Calculated properties

According to DFT (r2SCAN), B20 RhGe (space group P213) has a 400–700 nm absorption cross section per volume of a sphere in water in the small-particle limit of 10 μm²/μm³ and a 700–1350 nm absorption cross section per volume of a sphere in water in the small-particle limit of 5.0 μm²/μm³. At the DFT (r2SCAN) level, SmCoSi₂ (space group Cmcm, #63) shows an average interband ε₂ between 800 and 2500 nm of 24. At the DFT (r2SCAN) level, BaTiRhP₂ (space group I-4m2, #119) shows an ε″ (interband, 3 eV) of 12 and an ε″ (interband, 5 eV) of 8.9. At the DFT (r2SCAN) level, Tl₃(SeO₄)F (space group P-43m, #215) shows an energy above the hull (EAH) of 30 meV/atom, a cohesion energy of 3.43 eV/atom, a density of 6.99 g/cm³ and a SOC-corrected formation energy of -1.033 eV/atom. At the DFT (r2SCAN) level, LaRuAl₄ (space group Pmma, #51) shows an Al 3p electron count per atom (filled states) of 2.1 and a barycentre of the filled part of the Al 3p band referenced to the Fermi energy of -3.13 eV. At the r2SCAN+U level, V₆O₇F₅ (space group Pm, #6) shows a formation energy from the elements of -2.76 eV/atom. According to DFT (r2SCAN), Ti₄SbAsN₂ (space group P-6m2, #187) has an ε1 at 633 nm of -0.25 and an Im(ε) at 633 nm of 21. According to DFT (r2SCAN), BaNi2P3 (space group Cmcm) (remark: metallic, and in good metals electrons carry most of the heat) has a B/G ratio of 1.83, a longitudinal speed of sound of 4.59 km/s, a shear sound velocity of 2.58 km/s, an average sound velocity of 2.87 km/s, a θD of 319 K and a lower limit of lattice thermal conductivity of 0.75 W m⁻¹ K⁻¹. According to r2SCAN+rVV10 shifted to the HSE06 gap, Sr3Al2Bi4 (space group C2/c) has a theoretical absorption onset relative to the band gap of 0.51 eV, a photon energy at which the direct absorption coefficient reaches 10 μm⁻¹ of 1.75 eV, an α_dir(589 nm) of 24 per μm and a maximum theoretical PV efficiency for a 0.5-micrometer-thick absorber (direct absorption only) of 16.0 %. According to DFT (r2SCAN), LaNi₄Zn (space group P-6m2, #187) has a CIELAB lightness L* of 81, a CIELAB red-green coordinate a* of -1, a CIELAB b* of 8 and a CIELAB chroma of 8. According to DFT (r2SCAN), Zr5Sn3S (space group P63/mcm) has a R at λ = 450 nm of 45 %, a R at λ = 550 nm of 45 %, a R at λ = 633 nm of 50 % and a R at λ = 650 nm of 50 %. At the r2SCAN+U level, Cu₃O₂(SO₄) (space group P2₁, #4) shows an antiferromagnetic-to-paramagnetic transition temperature of 76 K, a mean-field ordering temperature of 230 K, a ΘCW of -227 K, an energy width of the spin-wave spectrum of 143 meV and a fastest spin-wave speed of 43 km/s. At the hybrid DFT (HSE06) level, BaSr₂As₄ (space group Fdd2, #43) shows a theoretical direct gap Eg^dir of 1.31 eV and a theoretical band gap including spin-orbit coupling of 1.11 eV. At the DFT (r2SCAN) level, SnV₂O₆ (space group P-31m, #162) shows a formation energy from the elements of -2.33 eV/atom. At the DFT (r2SCAN) level, Zr₆CO₂ (space group P-31m, #162) shows a ħω_p of 2.75 eV, a r.m.s. Fermi speed of 2.31 ×10⁵ m/s, a ρλ of 16.8 ×10⁻¹⁶ Ω m², an ωp,min of 2.74 eV, a plasma frequency along the direction where it is highest of 2.75 eV and a figure of merit ρλ along the optimal transport axis of 15.9 ×10⁻¹⁶ Ω m². At the r2SCAN+U level, CeBr₂Cl (space group P2₁/m, #11) shows a theoretical E_gap of 1.94 eV.